Simulation summary

With r2SCAN-D4//ωB97X-D3(BJ), we obtain for the La(OH) + O⁻ channel of DEA to gaseous LaO(OH) (remark: not checked against measurements) a thermochemical onset at 0 K of 5.79 eV.
With r2SCAN-D4//ωB97X-D3(BJ), we obtain for the gas-phase dissociative ionization e⁻ + VOBr → VBr⁺ + O + 2 e⁻ (remark: not checked against measurements; an electronic state is unsure) a thermochemical onset at 0 K of 13.87 eV.
With ωB97M-V//ωB97X-D3(BJ), we obtain for the gas-phase dissociative electron attachment e⁻ + AlH2(NCO) → AlH2⁻ + NCO (remark: not checked against measurements) a thermochemical onset at 0 K of 4.27 eV.
Calculations on the gas-phase dissociative ionization e⁻ + SiH2Ph → SiH2 + Ph⁺ + 2 e⁻ with CCSD(T)//ωB97X-D3(BJ) (remark: not checked against measurements) yield a thermochemical onset at 0 K of 11.48 eV.
With PBE0-D3(BJ)//ωB97X-D3(BJ), we obtain for the reaction CI4(g) + e⁻ → CI3⁺(g) + I⁻(g) + e⁻ (remark: not checked against measurements) a thermochemical onset at 0 K of 6.02 eV.
With PBE0-D3(BJ)//ωB97X-D3(BJ), we obtain for the gas-phase dissociative electron attachment e⁻ + AlMe(SiMe3) → AlMe + SiMe3⁻ (remark: not checked against measurements) a thermochemical onset at 0 K of 0.82 eV.
Calculations on the gas-phase dissociative ionization e⁻ + MoEtCl → MoCl⁺ + C2H5 + 2 e⁻ with B2GP-PLYP-D3(BJ)//ωB97X-D3(BJ) (remark: not checked against measurements) yield a thermochemical onset at 0 K of 10.56 eV.
Calculations on the gas-phase dissociative electron attachment e⁻ + Et2S → CH3CH2S + C2H5⁻ (parent molecule: diethyl sulfide) with B2GP-PLYP-D3(BJ)//ωB97X-D3(BJ) (remark: not checked against measurements) yield a thermochemical onset at 0 K of 3.28 eV.
With PBE0-D3(BJ)//ωB97X-D3(BJ), we obtain for the gas-phase dissociative ionization e⁻ + CH2(SiMe3)2 → CH2SiMe3⁺ (rearranged) + SiMe3 + 2 e⁻ (parent molecule: bis(trimethylsilyl)methane) (remark: not checked against measurements) a thermochemical onset at 0 K of 10.18 eV.
Calculations on the gas-phase dissociative electron attachment e⁻ + TiCl2(NH3) → TiCl(NH3) + Cl⁻ with ωB97M-V//ωB97X-D3(BJ) (remark: not checked against measurements; a ground state's spin is unsure) yield a thermochemical onset at 0 K of 1.67 eV.
Calculations on the gas-phase ion-pair formation e⁻ + YF2 → YF⁺ + F⁻ + e⁻ with B2GP-PLYP-D3(BJ)//ωB97X-D3(BJ) (remark: not checked against measurements) yield a thermochemical onset at 0 K of 9.49 eV.
With B2GP-PLYP-D3(BJ)//ωB97X-D3(BJ), we obtain for the appearance of H⁺ from gaseous MoHF3 under electron impact (co-products: MoF3 + 2 e⁻) (remark: not checked against measurements) a thermochemical onset at 0 K of 15.96 eV.